We ran r2SCAN on orthorhombic CaScB4C2 [Immm, #71] and found that its volume is 10.8 Å³ per atom.